## cubic BN, antisite B on the N sublattice (B_N), charge -1, spin 1/2, about C3v symmetry, nucleus: B with 3 N at 1.55 Å and 1 B at 1.73 Å, 1.73 Å from the atom with the most spin
HSE06 results
¹¹B nuclear quadrupole coupling eQV_zz/h: 0.05 MHz
local spin population from Voronoi analysis: 0.315 electrons
Ns↑ − Ns↓ in the atom's PAW sphere: 0.043 electrons
p-projected spin magnetization within the atom's PAW sphere: 0.210 electrons

## β-Si₃N₄(0001) terminated with 6.0 NH₂ and 6.0 NH groups per nm², reaction N-SiH3* + N2H4 → N-SiH2(NHNH2)* + H2 (co-reactant's ligand exchange; following N-H* + SiH3(NiPr2) → N-SiH3* + HNiPr2; the grafted Si is bonded to one NH of the surface), simulation cell of area 1.50 nm²
HSE06-D3(BJ)//r2SCAN+rVV10 results
remark: the saddle covers only a later part of the step
calculated thin-slab Eg at the TS including surface states: 4.44 eV

## aqueous-phase reaction of HF and H₃O⁺ with the Si cluster model SiH₂(OH)-SiH₃ that breaks the Si–Si bond, extra explicit H2O: 3, etchant: 1 mol/L, preassociated, mechanism: associative
ωB97M-V/SMD//B3LYP-D4 results
remark: this method missed its lab check; the change with temperature is unreliable
Gibbs free energy barrier at 80 °C (largest rise from the reactants or any preceding minimum): 115.1 kJ/mol
per-bond log10 TST rate (rate in s⁻¹) for 1 M preassociated etchant at T = 80 °C: -4.2

## carbon interstitial (C_i) in the vicinity of the SiO₂–4H-SiC(1-100) interface, 4H-SiC side of interface 1, 2.4 Å deep, C_1Si_2 in the +2 state, C_1Si_3 in the -2 state
r²SCAN results
remark: one site in one model; the defect moves or rebonds away from this site; its depth differs with its charge; the same calculation in HSE06 missed its lab check
Et − Ev (+1/0), 4H-SiC: 1.15 eV
Et − Ev (0/-1), 4H-SiC: 2.00 eV

## amorphous ternary oxide containing gallium and zinc in a mole ratio of 1 to 2, O atom (bonded to 2 Ga and 1 Zn; 2.82 Å from the defect) at an O vacancy holding one H (charge +1; as H on metal; the missing O was bonded to 1 Ga and 3 Zn; nearest metals Ga at 1.8 Å, Zn at 2.0 Å, Zn at 2.3 Å, Zn at 3.1 Å and Ga at 3.4 Å)
LAK on r2SCAN geometries results
remark: such values missed their lab check; a learned potential made the glass; includes a lasting rearrangement of the glass
C_Q (e²qQ/h) of ¹⁷O: 4.66 MHz

## surface reaction SiH₃CH₃_ad → SiH₂CH₃_ad + H_ad on Si-terminated Mo₃Si(110) in the presence of 17.7 coadsorbed F per nm², A = 1.35 nm²
optB88-vdW//rev-vdW-DF2 results
remark: the same calculation in rev-vdW-DF2 missed its lab check on clean surfaces' barriers; the surface itself rearranges; the layer rearranges into a higher form than its reference, and a lower one may exist
Ea from the adsorbed reactant: 2.63 eV
ETS relative to the gas-phase reactant: 2.26 eV

## bare β-Ga2O3(010), C atom (bonded to H and 2 O, and to O of the surface) of intact adsorbed HCOOH, coverage 0.73 per nm²
r2SCAN ΔSCF on r2SCAN+rVV10 geometries results
remark: not checked against measurements; the surface is metastable, as it has a lower form; at best metastable, as a reacted form is lower; a bond of the surface opens
C 1s XPS chemical shift with respect to C bound to H and 2 O in gas-phase HCOOH: -0.95 eV
initial-state C 1s binding-energy shift referenced to C with one H and 2 O neighbors in gas-phase HCOOH: 1.25 eV
CLS_FS of C 1s with respect to C bonded to H and 2 O in gaseous HCOOH: -2.20 eV

## amorphous 1:4:1 indium-gallium-zinc oxide, H atom (of a hydroxyl; nearest O at 0.968 and 2.37 Å; its O has Zn at 1.92 Å (which has 3 O), Zn at 2.06 Å (4 O), Ga at 2.22 Å (6 O)) at an O vacancy holding two H (charge +2; as one H on metal and a hydroxyl; the missing O was bonded to 1 In, 1 Ga and 2 Zn; nearest metals Zn at 1.9 Å, Zn at 2.0 Å, Ga at 2.2 Å, In at 2.4 Å and Ga at 3.5 Å)
LAK on r2SCAN geometries results
remark: such values missed their lab check, which had only other elements; a learned potential made the glass; the structure isn't a minimum in HSE06
C_Q(²H): 0.289 MHz
EFG asymmetry parameter η: 0.03

## short-circuited Ru(0001)/Hf₀.₅Zr₀.₅O₂(111)/Ru(0001) capacitor with a polar Pca2_1 film, 6 cation monolayers, chemically ordered alloy, epitaxially strained hcp Ru, ideal abrupt monodomain, nonpolar reference cubic fluorite, Nb substituted for the electrode metal in the plane next to the film at the top interface, P pointing toward the bottom, away from the top interface
HSE06 band edges on the r2SCAN+rVV10 line-up results
remark: this method missed its lab check
electron SBH at the interface on the tail side of the polarization vector: 1.39 eV
electron barrier Φe at the interface with positive bound polarization charge: 2.43 eV
p-type SBH (polarization away from the interface): 4.37 eV
hole barrier height for polarization directed toward the interface: 3.33 eV

## Mo(110) (clean), band of the in-plane vibration of H bonded to three Mo (mixed with the up-and-down vibration of H bonded to three Mo; 2 modes per cell) at the reacting site after the step NH2* → NH* + H* (earlier: NH2 is adsorbed alone), simulation cell of 1.1 nm²
PBEsol results
remark: such values missed their lab check in r2SCAN+rVV10; the product may have lower forms
intensity-weighted ⟨ν̃_harm⟩: 805 cm⁻¹

## gallium antimonide GaSb (space group F-43m, #216), gallium recoil atom, struck atom coordinated to 4 Sb, 144 atoms per cell, 0 K, momentum transfer along [0.27 -0.77 1], 48° off the direction to a bonded atom, Ga lying 4.2 Å downrange at a lateral offset of 1.1 Å
r2SCAN molecular dynamics results
remark: not checked against measurements; from the kinematics of one head-on collision with a free atom
minimum hydrogen ion kinetic energy to reach the recoil threshold for any stable defect: 129 eV
minimum helium ion kinetic energy to reach the recoil threshold for any stable defect: 35.3 eV
minimum boron ion kinetic energy to reach the recoil threshold for any stable defect: 15.6 eV
minimum fluorine ion kinetic energy to reach the recoil threshold for any stable defect: 10.8 eV
minimum argon ion kinetic energy to reach the recoil threshold for any stable defect: 7.82 eV
minimum arsenic ion kinetic energy to reach the recoil threshold for any stable defect: 7.25 eV

## gaseous GeCl3(OtBu), name: (tert-butoxy)trichlorogermane
G0W0@ωB97X-D3(BJ)//ωB97X-D3(BJ) results
binding energy of occupied level 1, counted from the highest, with levels of like energy grouped: 11.0 eV
binding energy of occupied level 2, counted from the highest, with levels of like energy grouped: 11.4 eV
binding energy of occupied level 3, counted from the highest, with levels of like energy grouped: 12.0 eV
binding energy of occupied level 4, counted from the highest, with levels of like energy grouped: 12.1 eV
binding energy of occupied level 5, counted from the highest, with levels of like energy grouped: 12.5 eV
binding energy of occupied level 6, counted from the highest, with levels of like energy grouped: 12.6 eV